DFT results

HSE06 on r2SCAN geometries gives a Zn atom (bonded to 4 O; 3.81 Å from the defect) at interstitial H (charge -1; as H on metal; nearest metals Zn at 1.6 Å, In at 2.5 Å, Zn at 2.7 Å, Zn at 3.0 Å and In at 3.1 Å) in a-InGaZnO4 (low density, 4.75 g/cc) (remark: such values missed their lab check; a learned potential made the glass; usually not the lowest form at this charge; includes a lasting rearrangement of the glass) a ⁶⁷Zn C_Q of -18.6 MHz.